| formula | symmetry | functional | atomic volume [A^3/atom] |
|---|---|---|---|
| AuCe2Si2Zn | P-6m2 | SevenNet-0 (machine-learned potential) | 21.3 |